Computed values

Calculations on the point defect Os_Ga in β-Ga2O3 (charge +1, spin 1, on the Ga site with 6 O at a mean 2.00 Å, about Cs symmetry, nucleus: Os with 6 O at 1.96 to 2.06 Å, part of the defect and with the most spin) with PBEsol on HSE06 geometries (remark: transition-metal guests' couplings missed their lab check; much of the isotropic part may be the PAW potential's error; the PAW potential made test molecules' isotropic parts too large; the orbital term is left out, and may be large; the isotropic part lacks core polarization) yield a ¹⁸⁹Os HFC constant a_iso of -216 MHz.